Calculated properties

r2SCAN+SOC run on (100)-oriented CaTi₂Ga₄ surface (I4/mmm), film thickness 10.2 Å (remark: doubtful: it includes the strain energy of another functional's geometry) finished: γ_surf = 1.49 J/m^2
DFT-PBEsol run on IrCo4 (I4/mmm), (001) surface, 8.5 Å film finished: γ_surf = 2.93 J/m^2
DFT-r2SCAN run on (001)-oriented NiCuAl surface (Cmcm), film thickness 5.7 Å finished: γ_surf = 2.02 J/m^2
optB86b-vdW+SOC run on (101̄0)-oriented TiFeP surface (P6̄2m), film thickness 5.1 Å (remark: doubtful: it includes the strain energy of another functional's geometry) finished: γ_surf = 2.90 J/m^2
r2SCAN+SOC run on (110)-oriented BaCuAs surface (I4₁md), film thickness 9.4 Å (remark: doubtful: it includes the strain energy of another functional's geometry) finished: γ_surf = 0.60 J/m^2
rMS-RPBEl run on CaRhZn (Pnma), (010) surface, 8.7 Å film (remark: doubtful: it includes the strain energy of another functional's geometry) finished: γ_surf = 0.95 J/m^2
PET-MAD-S 1.6 (machine-learned potential) run on (100)-oriented MgAuZn₂ surface (I4̄m2), film thickness 8.1 Å finished: γ_surf = 1.01 J/m^2
r2SCAN+SOC run on (100)-oriented Au₂Zn₂In surface (P4/mbm), film thickness 7.8 Å finished: γ_surf = 0.72 J/m^2
DFT (LDA) run on (112̄0)-oriented InGa₂AlO₆ surface (R3̄), film thickness 5.2 Å (remark: doubtful: it includes the strain energy of another functional's geometry) finished: γ_surf = 1.71 J/m^2
BLYP run on GaPbIO6 (P312), (11-20) surface, 5.2 Å film (remark: doubtful: it includes the strain energy of another functional's geometry) finished: γ_surf = 0.67 J/m^2
PET-OMAD-S (machine-learned potential) run on Pt2Au3 (R-3m), (10-11) surface, 7.3 Å film finished: γ_surf = 1.40 J/m^2
PET-OMAD-S (machine-learned potential) run on (112̄0)-oriented Cd₄ZnSTe₄ surface (R3m), film thickness 6.6 Å finished: γ_surf = 0.27 J/m^2
DFT-r2SCAN run on LaPtRhGe2 (P4/nmm), (100) surface, 4.3 Å film finished: γ_surf = 1.29 J/m^2
HISS run on (112̄0)-oriented Cd₂Zn₂S₃Se surface (R3m), film thickness 4.0 Å (remark: doubtful: it includes the strain energy of another functional's geometry) finished: γ_surf = 0.34 J/m^2
DFT-HSE06 run on (112̄0)-oriented NiCu₂Al surface (R3m), film thickness 3.9 Å (remark: doubtful: it includes the strain energy of another functional's geometry) finished: γ_surf = 1.60 J/m^2
SCAN+rVV10 run on (110)-oriented InAlAsSb surface (Pmn2₁), film thickness 15.0 Å (remark: doubtful: it includes the strain energy of another functional's geometry) finished: γ_surf = 0.62 J/m^2
DFT-PBEsol run on V5Se4 (I4/m), (110) surface, 13.0 Å film finished: γ_surf = 0.73 J/m^2
DFT-r2SCAN run on (100)-oriented Tl₂PtCl₅Br surface (I4mm), film thickness 6.9 Å finished: γ_surf = 0.11 J/m^2
r2SCAN+rVV10 run on (110)-oriented Zr₅Ru₄Ni surface (P4/mmm), film thickness 9.1 Å (remark: doubtful: it includes the strain energy of another functional's geometry) finished: γ_surf = 2.32 J/m^2
r2SCAN+SOC run on (110)-oriented AgInBi surface (F4̄3m), film thickness 9.6 Å finished: γ_surf = 0.41 J/m^2
DFT-PBEsol run on (112̄0)-oriented Mg₄Pd₂GaAl surface (P6̄m2), film thickness 6.6 Å finished: γ_surf = 1.16 J/m^2
MACE-MPA-0 (machine-learned potential) run on (100)-oriented Ta₄WC₅ surface (C2/m), film thickness 4.5 Å finished: γ_surf = 3.11 J/m^2
DFT-r2SCAN run on (100)-oriented Pb₂AuI₇ surface (P1̄), film thickness 4.3 Å finished: γ_surf = 0.09 J/m^2
DFT-HSE06 run on HfSeTe (F-43m), (110) surface, 11.0 Å film (remark: doubtful: it includes the strain energy of another functional's geometry) finished: γ_surf = 0.39 J/m^2